Computed values

We ran AM05 on TiFeCoGa in F-43m and found that its calculated electronic band gap is 0.0 eV.

We ran vdW-DF2 on AsSe2 in C2/m and found that its cell volume per atom is 29 Å^3/atom.